DFT results

Task: estimate the HSE06 result for a •N≡Ga3 dangling bond with an added F, near the interface of SiO₂ on polar-face GaN (1.1 Å into the GaN from its (0001̄) nitrogen-face interface with SiO₂ (interface 2)) (remark: one site in one model; a lower structure may be missing; the passivant doesn't stay bonded at the defect; the defect moves or rebonds away from this site; a nearby site is lower; a lower state of another sort isn't counted; this method missed its lab check).
Answer: E(0/-1) − EV, with EV of GaN 1.29 eV

Task: estimate the HSE06 result for a near-interface Ga dangling bond (three N neighbours) with an extra Br, Si₃N₄ on polar-face GaN (0.6 Å into the GaN from its (0001) gallium-face interface with Si₃N₄ (interface 1)) (remark: one site in one model; a metastable level; the glass itself may hold the carrier; a lower structure may be missing; the passivant also bonds to other atoms; the carrier is trapped on other atoms nearby; this method missed its lab check).
Answer: E(+1/0) − EV, with EV of GaN 0.65 eV

Q: What does HISS give for a Ga vacancy near the interface of Al2SiO5 on GaN(0001) (4.1 Å into the GaN from interface 2, the N face, (000-1), of GaN against Al2SiO5, at a site bonded to 4 N) (remark: one site in one model; a metastable level in HSE06; the same calculation in HSE06 missed its lab check)?
A: The E(+1/0) − EV, with EV of GaN is 1.38 eV.

Q: What does TASK give for F on N's site with added H near the interface of Al2O3 on GaN(0001) (4.7 Å into the GaN from its (0001) gallium-face interface with Al₂O₃ (interface 1)) (remark: one site in one model; one charge is only metastable; its depth differs with its charge; the same calculation in HSE06 missed its lab check)?
A: The E(+2/+1) − EV, with EV of GaN is -0.58 eV.